Task: estimate the r2SCAN result for SnZnNi<sub>6</sub> in Fm-3m.
Answer: net magnetization 0.23 Bohr magnetons per atom

Task: estimate the r2SCAN result for Cu<sub>2</sub>Ba<sub>4</sub>Tl<sub>2</sub>O<sub>9</sub> in Pmmm.
Answer: net magnetization 0.00 Bohr magnetons per atom

Task: estimate the r2SCAN result for VKSe<sub>2</sub> in R-3m (remark: the magnetic order is undecided).
Answer: net magnetization 0.50 Bohr magnetons per atom

Task: estimate the PBE result for Be<sub>9</sub>Cu<sub>8</sub>Zr<sub>2</sub> in R-3m.
Answer: net magnetization 0.00 Bohr magnetons per atom

Q: What does PBE give for NaBi<sub>3</sub>O<sub>10</sub>I<sub>2</sub> in P1?
A: The net magnetization is 0.00 Bohr magnetons per atom.

Q: What does r2SCAN give for TiUNa<sub>2</sub>O<sub>6</sub> in R-3?
A: The net magnetization is 0.00 Bohr magnetons per atom.

Q: What does r2SCAN give for Al<sub>4</sub>GaCoZr in I4mm?
A: The net magnetization is 0.00 Bohr magnetons per atom.

Q: What does r2SCAN give for MoIr2 in Immm?
A: The net magnetization is 0.00 Bohr magnetons per atom.

Task: estimate the r2SCAN result for BeB<sub>2</sub>S<sub>4</sub> in P4<sub>2</sub>/m.
Answer: net magnetization 0.00 Bohr magnetons per atom

Task: estimate the r2SCAN+rVV10 result for VMn<sub>2</sub>NiO<sub>6</sub> in P-1.
Answer: net magnetization 0.00 Bohr magnetons per atom

Task: estimate the PBE result for K2HgF6 in Fm-3m.
Answer: net magnetization 0.00 Bohr magnetons per atom

Q: What does PBE give for CuScGe in P6<sub>3</sub>mc?
A: The net magnetization is 0.00 Bohr magnetons per atom.

Q: What does r2SCAN give for Tl2Be3S4 in Ibam?
A: The net magnetization is 0.00 Bohr magnetons per atom.

Task: estimate the r2SCAN+rVV10 result for CsCdAs in Cmcm.
Answer: net magnetization 0.00 Bohr magnetons per atom

Task: estimate the r2SCAN result for LiAlC<sub>2</sub>N<sub>4</sub> in R-3m.
Answer: net magnetization 0.00 Bohr magnetons per atom

Task: estimate the r2SCAN result for TlCrSe2 in P-3m1 (remark: the magnetic order is undecided).
Answer: net magnetization 0.00 Bohr magnetons per atom

Q: What does r2SCAN+rVV10 give for RuTiPbNaO<sub>6</sub> in Cm?
A: The net magnetization is 0.00 Bohr magnetons per atom.

Q: What does r2SCAN give for OsCoW<sub>2</sub>B<sub>2</sub> in Pmc2<sub>1</sub>?
A: The net magnetization is 0.00 Bohr magnetons per atom.

Q: What does r2SCAN give for Zn<sub>2</sub>Ni<sub>3</sub>La in P6/mmm?
A: The net magnetization is 0.00 Bohr magnetons per atom.

Q: What does r2SCAN give for SnNiMg in Pnma?
A: The net magnetization is 0.00 Bohr magnetons per atom.

Task: estimate the r2SCAN+U result for LiCr2F6 in Pc.
Answer: net magnetization 0.78 Bohr magnetons per atom

Q: What does r2SCAN give for ordered SrHg<sub>0.5</sub>Cd<sub>0.5</sub> in P4/mmm?
A: The net magnetization is 0.00 Bohr magnetons per atom.

Q: What does r2SCAN give for Li2Co4O5 in I-4m2?
A: The net magnetization is 0.00 Bohr magnetons per atom.

Q: What does HSE06 give for SnSrN<sub>2</sub> in R-3m?
A: The net magnetization is 0.00 Bohr magnetons per atom.

Q: What does r2SCANh give for GeSO<sub>4</sub> in Pnma?
A: The net magnetization is 0.00 Bohr magnetons per atom.

Task: estimate the r2SCAN result for ZnCu<sub>4</sub>Ti<sub>2</sub> in R-3m.
Answer: net magnetization 0.00 Bohr magnetons per atom

Task: estimate the r2SCAN+U+rVV10 result for V<sub>2</sub>Na<sub>7</sub>O<sub>2</sub>Cl<sub>9</sub> in Immm.
Answer: net magnetization 0.00 Bohr magnetons per atom

Q: What does PBE give for LaBN<sub>2</sub> in R-3m?
A: The net magnetization is 0.00 Bohr magnetons per atom.

Task: estimate the r2SCAN+rVV10 result for K<sub>2</sub>(HF)<sub>4</sub>F<sub>2</sub>·H<sub>2</sub>O in C2.
Answer: net magnetization 0.00 Bohr magnetons per atom

Q: What does r2SCAN give for Al<sub>2</sub>Ca<sub>3</sub>Si<sub>2</sub> in Immm?
A: The net magnetization is 0.00 Bohr magnetons per atom.

Task: estimate the r2SCAN+rVV10 result for SrCs<sub>2</sub>Br<sub>2</sub>Cl<sub>2</sub> in I4/mmm.
Answer: net magnetization 0.00 Bohr magnetons per atom

Task: estimate the HSEsol result for WSrBa<sub>2</sub>O<sub>6</sub> in R-3.
Answer: net magnetization 0.00 Bohr magnetons per atom